Calculated properties

crystal; symmetry; system; functional; remark; result
Nb3Si2; No. 127; lithium at the silicon position (Li_Si), 12.5% Li substitution; DFT-LDA; -; D(E) averaged from about 0.4 eV below to about 0.4 eV above E_F 0.498 states/eV per atom
TaW3SSe7; No. 8; -; optB88-vdW; -; D(E) averaged from about 0.4 eV below to about 0.4 eV above E_F 0.277 states/eV per atom
Y2Pd5Cu5; Pmmm; -; r2SCAN meta-GGA; -; D(E) averaged from about 0.4 eV below to about 0.4 eV above E_F 0.309 states/eV per atom
GeSi4C2; No. 8; aluminum at the silicon position (Al_Si) (site 5 of 8), 1 of 24 replaced; r2SCAN meta-GGA; -; D(E) averaged from about 0.4 eV below to about 0.4 eV above E_F 0.175 states/eV per atom
TiW; R3; Sc substituting for Ti (12-fold site), 1 in 16; HSE06 hybrid DFT; -; D(E) averaged from about 0.4 eV below to about 0.4 eV above E_F 0.607 states/eV per atom
Y2Ru2BSi2; No. 12; gallium at the boron position (Ga_B), 1 of 4 replaced; BEEF-vdW; -; D(E) averaged from about 0.4 eV below to about 0.4 eV above E_F 0.463 states/eV per atom
V2W3N5; No. 187; niobium at the vanadium position (Nb_V), 1 of 8 replaced; HSE06 hybrid DFT; doubtful: the cells may differ in a second way, such as a distortion that only some of them made, so their differences needn't come from the stated change; D(E) averaged from about 0.4 eV below to about 0.4 eV above E_F 0.286 states/eV per atom
Fe3Al; P4/mmm; Mo substituting for Fe (next to 4 Al and 10 Fe), 1 in 24; rMS-RPBEl; -; "D(E) averaged from about 0.4 eV below to about 0.4 eV above E_F 0.972 states/eV per atom; spin polarisation near the Fermi level -23.70 %; total spin moment m_s of the cell 45.73 μ_B; maximum site-projected spin moment 2.317 μ_B"
Ba2Pd4SbBi3; No. 21; silicon at the bismuth position (Si_Bi) (4-fold site), 1 of 9 replaced; DFT (PBEsol); -; D(E) averaged from about 0.4 eV below to about 0.4 eV above E_F 0.508 states/eV per atom
Pt2AgSn4; No. 166; -; EV93; -; D(E) averaged from about 0.4 eV below to about 0.4 eV above E_F 0.350 states/eV per atom
Ti4Nb3Pd; Pmmm; -; DFT (PBEsol); -; D(E) averaged from about 0.4 eV below to about 0.4 eV above E_F 1.402 states/eV per atom
LaRhGa5; No. 123; neutral boron at an interstitial site (B_i), supercell size: 28 atoms; HSE06 hybrid DFT; -; D(E) averaged from about 0.4 eV below to about 0.4 eV above E_F 0.277 states/eV per atom
RhZnSb; No. 216; silicon at the antimony position (Si_Sb), 1 of 8 replaced; rev-vdW-DF2; -; D(E) averaged from about 0.4 eV below to about 0.4 eV above E_F 0.548 states/eV per atom
YW4Cu3O12; No. 204; -; r2SCAN meta-GGA; -; D(E) averaged from about 0.4 eV below to about 0.4 eV above E_F 0.442 states/eV per atom
Sr2MgAg3Bi4; No. 115; neutral magnesium self-interstitial (Mg_i), supercell size: 30 atoms; HSE06 hybrid DFT; -; D(E) averaged from about 0.4 eV below to about 0.4 eV above E_F 0.254 states/eV per atom
SrMn2SiGe; No. 63; -; HSE03; -; "D(E) averaged from about 0.4 eV below to about 0.4 eV above E_F 0.312 states/eV per atom; spin polarisation near the Fermi level -3.30 %; maximum site-projected spin moment 4.178 μ_B"
V11Ru; No. 12; tungsten at the vanadium position (W_V) (site 1 of 5), 1 of 22 replaced; r2SCAN meta-GGA; -; D(E) averaged from about 0.4 eV below to about 0.4 eV above E_F 1.234 states/eV per atom
WMo5Ir4Pt2; Pmm2; -; r2SCAN meta-GGA; -; D(E) averaged from about 0.4 eV below to about 0.4 eV above E_F 0.616 states/eV per atom
PdCu2; No. 139; neutral hydrogen at an interstitial site (H_i), supercell size: 27 atoms; DFT (PBEsol); -; D(E) averaged from about 0.4 eV below to about 0.4 eV above E_F 0.295 states/eV per atom
InAlBSb3; No. 44; -; r2SCAN meta-GGA; -; D(E) averaged from about 0.4 eV below to about 0.4 eV above E_F 0.071 states/eV per atom
NiAs-type TiSe; No. 194; gallium at the titanium position (Ga_Ti), 1 of 18 replaced; HSE06 hybrid DFT; -; D(E) averaged from about 0.4 eV below to about 0.4 eV above E_F 0.459 states/eV per atom
ZrMnPt2; No. 123; neutral vacancy on the platinum sublattice (V_Pt), supercell size: 32 atoms; DFT (PBEsol); -; "D(E) averaged from about 0.4 eV below to about 0.4 eV above E_F 0.608 states/eV per atom; spin polarisation near the Fermi level -67.97 %; total spin moment m_s of the cell 22.63 μ_B; maximum site-projected spin moment 3.042 μ_B"
Nb12MoAl3; Pmmm; neutral Nb vacancy (site 1 of 5), 32-atom cell; DFT (PBEsol); -; D(E) averaged from about 0.4 eV below to about 0.4 eV above E_F 1.045 states/eV per atom
In6N2P3Sb; No. 6; silicon at the phosphorus position (Si_P) (site 2 of 3), 1 of 6 replaced; r2SCAN meta-GGA; -; D(E) averaged from about 0.4 eV below to about 0.4 eV above E_F 0.175 states/eV per atom
Ta2Fe3Sn; No. 194; neutral vacancy on the tantalum sublattice (V_Ta), supercell size: 36 atoms; HSE06 hybrid DFT; -; "D(E) averaged from about 0.4 eV below to about 0.4 eV above E_F 0.582 states/eV per atom; spin polarisation near the Fermi level -6.59 %; total spin moment m_s of the cell 46.89 μ_B; maximum site-projected spin moment 3.022 μ_B"
La3SnO2; No. 139; neutral vacancy on the lanthanum sublattice (V_La) (4-fold site), supercell size: 30 atoms; optPBE-vdW; -; D(E) averaged from about 0.4 eV below to about 0.4 eV above E_F 0.295 states/eV per atom
Fr2HgF6; No. 225; neutral mercury self-interstitial (Hg_i), supercell size: 36 atoms; MS-PBEl; doubtful: the average over energy may be far from the value at the Fermi level itself, and can even change the other way; D(E) averaged from about 0.4 eV below to about 0.4 eV above E_F 0.478 states/eV per atom
W3O8; P2/c; Nb substituting for W (site 1 of 2), 1 in 12; r2SCAN meta-GGA; -; D(E) averaged from about 0.4 eV below to about 0.4 eV above E_F 0.391 states/eV per atom
Zr2Ir3PtSi4; No. 115; neutral vacancy on the iridium sublattice (V_Ir) (5-fold site), supercell size: 40 atoms; vdW-DF2; -; D(E) averaged from about 0.4 eV below to about 0.4 eV above E_F 0.409 states/eV per atom
Sc4Cu2ZnAl; No. 166; neutral zinc antisite on the copper site (Zn_Cu), supercell size: 32 atoms; DFT (PBEsol); -; D(E) averaged from about 0.4 eV below to about 0.4 eV above E_F 0.864 states/eV per atom
Ca2Ir3Si; R-3m; -; TPSS; -; D(E) averaged from about 0.4 eV below to about 0.4 eV above E_F 0.643 states/eV per atom
Hf2Zr2Al3; No. 65; neutral vacancy on the hafnium sublattice (V_Hf), supercell size: 28 atoms; HSE06 hybrid DFT; -; D(E) averaged from about 0.4 eV below to about 0.4 eV above E_F 0.527 states/eV per atom